{"formula": "Y-doped Σ5 (001) twist grain boundary in bcc Mo", "case": "lowest-energy site, one solute atom per 0.99 nm²", "xc": "r2SCAN", "d_min(Y-Mo) at the Y solute [Å]": 2.80, "net atomic charge of the Y solute (Bader) [e]": 1.37, "Y solute Voronoi volume [Å³]": 19.1}